First-principles data

Calculations on LaPt [Cmcm] ((010) top surface, current along [100], single crystal with fully diffuse surfaces) with r2SCAN + a Boltzmann size-effect model (remark: not checked against measurements; its bulk resistivity comes from a calculation that missed its lab check) yield a 295 K resistivity of a square nanowire, 5 nm × 5 nm cross-section of 37.9 micro-ohm cm, a 295 K resistivity of a square nanowire, 10 nm × 10 nm cross-section of 28.2 micro-ohm cm and a 295 K resistivity of a square nanowire, 20 nm × 20 nm cross-section of 23.5 micro-ohm cm.

Calculations on GaN with 8.33% cation-site B doping in the layered-hexagonal (h-BN-type) phase, layers held planar (clamped to the wurtzite phase's (0001) plane at -3% biaxial strain, one quasi-random Ga44B4N48 cell) with r2SCAN+rVV10 yield an ECN(Ga) of 3.2, an average bond length of Ga of 1.848 angstrom, an ECN(B) of 3.0, an average bond length of B of 1.458 angstrom, an ECN(N) of 2.7 and an average bond length of N of 1.759 angstrom.

With transition-state theory on ωB97M-V//r2SCAN+rVV10, we obtain for the reaction O-H* + MoO2Cl2 → O-MoO2Cl* + HCl at a full inhibitor layer of ethanol (bound by EtOH + OH* → C2H5O* + H2O; 4.5 per nm²), less one molecule per cell, on m-ZrO2(-111) hydroxylated with 4.5 bridging OH nm⁻² (1.33 nm² cell, gas at 10 Pa) (remark: not checked against measurements; a higher saddle may lie on the way; an unconfirmed saddle; the separated products may be too high; with estimated vibrations) a log10 of net reaction events per site per second at 250 °C, disregarding competing reactions of 4.2, a log10 of net reaction events per site per second at 400 °C, disregarding competing reactions of 4.2 and a log10 of net reaction events per site per second at 550 °C, disregarding competing reactions of 4.1.

With LAK on r2SCAN+rVV10 geometries, we obtain for 2H-MoS2:Re (P63/mmc, 12.5% Mo-site substitution, [Re] = 2.3×10²¹ cm⁻³) (bulk layered crystal, periodic array of neutral dopants, at the undoped r2SCAN+rVV10 lattice, no spin-orbit coupling) (remark: not checked against measurements) a mean energy of the majority-spin Re d level in the conduction band (above the valence band edge) of 1.12 eV, a bottom of the majority-spin Re d level in the conduction band (above the valence band edge) of 0.560 eV, a top of the majority-spin Re d level in the conduction band (above the valence band edge) of 1.31 eV, a filling of the majority-spin Re d level in the conduction band of 42 % and a share on Re of the majority-spin Re d level in the conduction band of 33 %.

With LAK on r2SCAN geometries, we obtain for InGaZnO4 (R3m) with Zr on 6.25% of the In sites (7.7×10²⁰ cm⁻³) (crystal with Ga and Zn in separate layers, periodic array of neutral dopants, at the undoped r2SCAN lattice, no spin-orbit coupling) (remark: not checked against measurements) an EF − EC (undoped host with the same number of electrons in jellium) of 0.973 eV.

Calculations on an In atom (bonded to 6 O; 2.70 Å from the defect) at interstitial H (charge +1; as a hydroxyl; nearest metals In at 2.5 Å, In at 2.7 Å, In at 2.7 Å, In at 2.7 Å and Zn at 2.7 Å) in amorphous multicomponent oxide with In, Ga and Zn cations in a mole ratio of 2:2:1 with LAK on r2SCAN geometries (remark: such values missed their lab check, which had only other elements; a learned potential made the glass; includes a lasting rearrangement of the glass) yield a C_Q (e²qQ/h) of ¹¹⁵In of -153 MHz.

Calculations on the reaction AlH(CH3)2Cl* + CoCl* → Al(CH3)2Cl* + CoHCl* on Al/Co-terminated CoAl(110) with optB88-vdW//rev-vdW-DF2 (remark: this method puts whole depositions too far uphill; the program warned about an electronic state) yield a ΔE of reaction with adsorbates at infinite separation of -0.03 eV.

With r2SCAN with half a core hole, we obtain for an O atom (neighbours Ga at 1.79 Å (which has 4 O), Zn at 1.93 Å (4 O), Zn at 1.94 Å (4 O); 3.59 Å from the defect) at an O vacancy (charge +2; the missing O was bonded to 1 In, 1 Ga and 2 Zn; nearest metals Ga at 2.0 Å, Zn at 2.1 Å, Zn at 2.6 Å, In at 2.7 Å and Zn at 3.2 Å) in amorphous multicomponent oxide with In, Ga and Zn cations in a mole ratio of 1:1:4 (remark: such values missed their lab check; a learned potential made the glass; includes a lasting rearrangement of the glass) an O K-edge XANES onset shift (same atom, with defect minus without) of -0.99 eV and a shift in the center of gravity of the O K-edge absorption relative to the same atom without the defect of 0.21 eV.

With r2SCAN+rVV10, we obtain for the reaction O-H* + HfI4 → O-HfI3* + HI on amorphous SiO2 with 4.1 OH per nm² (1.45 nm² cell) (remark: this method missed its lab check on barriers; one patch of a glass that a learned potential made; the slab has a lower form) an ETS relative to the separated reactants of -0.81 eV.

Calculations on S in place of one Ni atom 0.7 Å below the Si-terminated NiSi2(111) surface (S relaxes off the site) with rev-vdW-DF2 yield a perpendicular height of sulfur measured from the outermost atoms of the clean surface of 1.19 angstrom, a deviation of the sulfur atom from the regular lattice position of 1.91 angstrom, a closest sulfur–silicon contact distance of 2.38 angstrom, a Bader net atomic charge Q(S) of -0.97 e and a maximal displacement magnitude among host atoms of 0.17 angstrom.

Calculations on wz-AlN:Zn,Ti with 16.7% Zn and 16.7% Ti as percentages of all cation sites (stress-free, one quasi-random Al32Zn8Ti8N48 cell, single domain) with r2SCAN meta-GGA (remark: the same calculation in r2SCAN+rVV10 missed its lab check) yield a piezoelectric tensor component d33 of 7.5 pm/V, a piezoelectric tensor component d31 of -2.9 pm/V, a piezoelectric tensor component d15 of -2.2 pm/V and a film piezoelectric modulus d33,f under substrate clamping, along c of 5.15 pm/V.

Calculations on the gas-phase dissociative electron attachment e⁻ + Si(NH2)(OMe)2 → Si(NH2)(OMe) + OCH3⁻ with ωB97M-V//ωB97X-D3(BJ) (remark: not checked against measurements) yield a 0 K thermochemical threshold energy of 1.12 eV.